Calculated properties

- Rh3Pt2Ni (P3m1): LDA (remark: not the ground state) net moment 0.27 μB per atom